Simulation summary

adsorbed HCOO on Me-amd-precovered (3.1 nm⁻²) Ru(0001), 1.59 nm² cell, Me-amd: N,N'-dimethylacetamidinate
functional: rev-vdW-DF2
shortest O–Ru bond length between adsorbate and surface: 2.15 Å
adsorbate O–C bond length: 1.26 Å
adsorbate C–H bond length: 1.11 Å